DFT results

transition-state theory on r2SCAN+rVV10 (no better than guessing on published processes) run on bare Ru(0001) vs. a-SiO2 (4.1 OH/nm²), initial uptake of TiI4 with no inhibitor, partial pressure of the precursor: 10 Pa (remark: this method missed its lab check on sticking probabilities; first steps on ideal surfaces, not a film's selectivity; one patch of a glass that a learned potential made; the slab has a lower form; this approach missed its lab check on selectivity; uptake on Ru(0001) may be too high; uptake on SiO2 may be too low) finished: log10 of the ratio of the uptake rate on Ru(0001) to that on SiO2 at 250 °C = 2.6, log10 of the ratio of the uptake rate on Ru(0001) to that on SiO2 at 400 °C = 3.3, log10 of the ratio of the uptake rate on Ru(0001) to that on SiO2 at 550 °C = 3.7
r2SCAN+rVV10 run on polar orthorhombic (Pca21) ZrO2 with Ca on 3.12% of the cation sites and Mo on 3.12% of the cation sites, stress-free, one quasi-random Zr30CaMoO64 cell (remark: not checked against measurements) finished: calculated energy band gap (counting any defect levels) = 2.15 eV
r2SCAN+rVV10 run on Y_Hf–V_O complex at the 180° (100) domain wall in orthorhombic Pca2_1 Hf0.5Zr0.5O2, with the tetragonal pattern reversed and the polar layers in register, cations ordered in planes that alternate along c, charge +1, defect at (0, 0, 0) and (-0.25, -0.25, -0.25) of the non-polar parent's cell, 3-fold O site, one defect per 51 Å² of wall, wall moving with oxygen crossing the cation plane (remark: not checked against measurements) finished: domain-wall motion barrier without the defect, for the same wall area = 0.112 eV
scalar-relativistic PBE0 run on two-atom system of uncharged H and Lu in free space, lowest electronic state found, unrestricted calculation (remark: unlike r2SCAN's) finished: twice the total spin projection (2S_z) at 0.5 Å = 0.00
rev-vdW-DF2 run on reaction Ni(CH3CH(CH2)CH3)Cl* + H* → NiCl* + CH3CH(CH3)CH3* on Al/Ni-terminated NiAl(110) finished: transition-state Ni–C bond length for the bond being broken = 2.04 Å, forming C-H bond distance at the TS = 1.60 Å, abs(ν_imag) at the TS, rigid slab = 467 1/cm, q_ads(TS), net Bader charge = -0.77 e, change in forward activation energy on including zero-point energy = 0.03 eV
transition-state theory on r2SCAN+rVV10 run on clean W(110), reaction MoCl5 → MoCl4* + Cl* at a full inhibitor layer of (dimethylamino)dimethyl(octyl)silane (bound by SiMe2(nOct)(NMe2) → SiC11H26N* + CH3*; 1.3 per nm²), less one molecule per cell,, at a gas pressure of 10 Pa, in a 1.48 nm² simulation cell (remark: not checked against measurements; from a constrained structure, not a true saddle; other bonds change too; the inhibitors move aside, over an unknown barrier; the product can fall back, so it assumes a further step that takes 1 s; with estimated vibrations) finished: log10 of the site-normalised net rate (s⁻¹) at 250 °C, parallel reactions not considered = 2.1, log10 of the site-normalised net rate (s⁻¹) at 400 °C, parallel reactions not considered = 1.9, log10 of the site-normalised net rate (s⁻¹) at 550 °C, parallel reactions not considered = 1.7
optB88-vdW//rev-vdW-DF2 run on reaction Ta(N(CH3)2)2(NH3)* → Ta(N(CH3)2)2* + NH3* on N-terminated ε-TaN(10-11) (remark: this method puts whole depositions too far uphill) finished: ΔE_rxn (species adsorbed separately) = -0.47 eV
r2SCAN run on β-Ga2O3 (#12), C_O–F_O pair, charge -1, on the O site with 4 Ga at 1.87 to 2.07 Å and the O site with 3 Ga at 1.84 to 1.94 Å, atom: F with 3 Ga at 1.84 to 2.36 Å, part of the defect finished: net Bader charge on F in the ground state = -0.80 e
harmonic transition-state theory on r2SCAN+rVV10//rev-vdW-DF2 run on CHCHCHCHCCHC(ads) → CHCHCCHC(ads) + C2H2(ads) on Rh(111) (remark: the same calculation in rev-vdW-DF2 missed its lab check on barriers; the slab's lower magnetic state isn't used) finished: decadic logarithm of the forward rate coefficient in s⁻¹ at 200 °C = 1.2, decadic logarithm of the forward rate coefficient in s⁻¹ at 300 °C = 3.3, decadic logarithm of the forward rate coefficient in s⁻¹ at 400 °C = 4.8, log₁₀(k_−1/s⁻¹), reverse step, per site with θ = 1 for each reacting adsorbate, T = 300 °C = 4.1
scalar-relativistic ωB97M-V run on an isolated pair of neutral V and Pb atoms, lowest electronic state found, relative to the separate atoms (remark: not checked against measurements; lacks spin-orbit coupling, which matters here) finished: pair interaction energy at an interatomic distance of 1 Å = 190.4 eV, pair interaction energy at an interatomic distance of 1.1 Å = 127.2 eV, pair interaction energy at an interatomic distance of 1.2 Å = 85.74 eV, pair interaction energy at an interatomic distance of 1.3 Å = 57.55 eV, pair interaction energy at an interatomic distance of 1.4 Å = 38.19 eV, pair interaction energy at an interatomic distance of 1.5 Å = 25.30 eV
transition-state theory on ωB97M-V//PBE0-D3(BJ) run on gas-phase reaction Ti(MeCp)(OiPr)3 → Ti(MeCp)H(OiPr)2 + Me2CO (remark: not checked against measurements) finished: log10 of the high-pressure-limit unimolecular rate constant k∞ in s⁻¹ at 200 °C = -9.7, log10 of the high-pressure-limit unimolecular rate constant k∞ in s⁻¹ at 300 °C = -5.7, log10 of the high-pressure-limit unimolecular rate constant k∞ in s⁻¹ at 400 °C = -2.9
r2SCAN run on Ca5CdCu2 (#140), r²SCAN geometry finished: areal ballistic conductance for transport normal to the (001) plane = 0.309 ×10¹⁵ S/m², areal ballistic conductance for transport normal to the (100) plane = 0.376 ×10¹⁵ S/m², areal ballistic conductance for transport normal to the (110) plane = 0.375 ×10¹⁵ S/m², areal ballistic conductance for transport normal to the (101) plane = 0.361 ×10¹⁵ S/m², areal ballistic conductance for transport normal to the (111) plane = 0.372 ×10¹⁵ S/m²
rev-vdW-DF2 run on clean Ru(0001), ordered monolayer of the carboxylic acid C13H26O2 (R-COOH → RCOO* + ½ H2, R = dodecyl), 3.97 molecules/nm², 1 per cell (remark: this kind of calculation missed its lab check; such changes were mostly too negative) finished: coating-induced work function change = -1.70 eV
r2SCAN+rVV10//rev-vdW-DF2 run on CH2CHCH2* on Si-terminated IrSi(011) (axis setting b < a < c), surface cell area 1.57 nm² (remark: not checked against measurements; at best metastable in rev-vdW-DF2; a forced packing, past saturation) finished: mean energy of formation per adsorbate from CH4(g) and H2(g) at 8.3 per nm² = 3.54 eV
PBE0-D3(BJ)//ωB97X-D3(BJ) run on gas-phase ion-pair formation e⁻ + GaH(OEt) → GaH⁻ + OEt⁺ (rearranged) + e⁻ (remark: not checked against measurements) finished: thermochemical threshold E_th(0 K) = 8.44 eV
rev-vdW-DF2//PBE0-D3(BJ) run on gas-phase reaction AlH2F → AlF + H2 (remark: not checked against measurements) finished: molar reaction enthalpy at 298 K = 44.9 kJ/mol
HSE06-D3(BJ)//r2SCAN+rVV10 run on Si(111) terminated with one H per outermost Si atom, etch step (*Si)3SiCl + HCl(g) → (*Si)2SiCl2 + *SiH (HCl breaking the Si-Si back bond), 1.15 nm² surface cell (remark: r2SCAN+rVV10 missed its lab check on barriers; a higher saddle may lie on the way; a lower path may exist; other bonds change too) finished: activation energy from the adsorbed state = 2.14 eV, transition-state energy vs. reactants at infinite separation = 1.92 eV, barrier for the reverse step, starting from an intermediate = 1.85 eV
BEEF-vdW on rescaled rev-vdW-DF2 geometries run on Ta in place of one Si atom in the top plane of the Ru/Si-terminated CsCl-type RuSi(110) surface (remark: the same calculation in rev-vdW-DF2 missed its lab check on pure metals) finished: substitution energy of Ta for Si relative to bulk Ta and bulk Si = 0.56 eV, energy of the impurity at this site relative to the same kind of site 4.2 Å deep (negative means more stable here) = 0.10 eV
r2SCAN + Boltzmann transport run on bcc Mo(100) roughened by 0.25 monolayer of its own atoms on random lattice sites, averaged over 2 configurations, surface cell area 159 Å² (remark: this method missed its lab check; the bare face reconstructs in this cell) finished: diffusivity of surface scattering, 1 - p (0 if perfectly specular) = 0.802, dρ/d(1/t) per surface in the thick-film limit = 10.26 μΩ cm nm
harmonic transition-state theory on optB88-vdW//rev-vdW-DF2 run on elementary step Al(CH3)2Cl* → Al(CH3)Cl* + CH3* on θ-CuAl2(001) with Al termination (remark: the same calculation in rev-vdW-DF2 missed its lab check on barriers) finished: decadic logarithm of the forward rate coefficient in s⁻¹ at 200 °C = 7.6, decadic logarithm of the forward rate coefficient in s⁻¹ at 300 °C = 8.4, decadic logarithm of the forward rate coefficient in s⁻¹ at 400 °C = 8.9, log₁₀(k_−1/s⁻¹), reverse step, per site with θ = 1 for each reacting adsorbate, T = 300 °C = 6.9, log10 of the reactive sticking coefficient at 300 °C = 0.0
PBEsol run on wurtzite Al0.67Sc0.33N with Ga on 16.7% of the cation sites, (0001) film at +3% biaxial strain, one quasi-random Al24Sc16Ga8N48 cell, single domain (remark: the same calculation in r2SCAN+rVV10 missed its lab check) finished: piezoelectric modulus d33,f of a laterally clamped film along the surface normal = 27.23 pm/V
PBE0-D3(BJ)//ωB97X-D3(BJ) run on gaseous In(SiCl3)Cl2, name: dichloro(trichlorosilyl)indium (remark: not checked against measurements) finished: IP_vert = 10.11 eV, IE_ad = 9.43 eV, vertical electron affinity (VEA) = 1.15 eV, electron affinity (adiabatic) = 2.41 eV, first VDE of the corresponding monoanion = 3.39 eV
DD-PBE0 run on an interstitial N2 molecule in amorphous In-Ga-Zn oxide (In:Ga:Zn = 1:1:2), at a site beside a void where it rests at charge 0 as an N2 molecule, with N bonded to no metal, and N bonded to no metal, Fermi level at the conduction band minimum, against N2 gas (remark: a learned potential made the glass; not checked against measurements; without dispersion; one site in one model) finished: E_form, charge state 0 = 0.64 eV
LC-ωPBE-D3(BJ)/SMD//B3LYP-D4 with no outer waters run on aqueous conversion of [Ru(C5H10NO2S)(H2O)3]²⁺ (octahedral, doublet, ligand bound by 1 amine N, 1 carboxyl O and 1 thioether S) to [Ru(C5H11NO2S)(OH)(H2O)3]²⁺ (octahedral, doublet, ligand bound by 1 amine N and 1 thioether S, protonated at carboxyl O), balanced by liquid water; ligand, in any protonation state: L-methioninate (remark: not checked against measurements) finished: standard ΔG at 25 °C = 36.2 kJ/mol